Compound	Symmetry	Case	Theory	Surface energy per unit area [J/m2]
Ta₂NbRu₃	No. 51	(311) surface plane	r2SCAN meta-GGA	2.31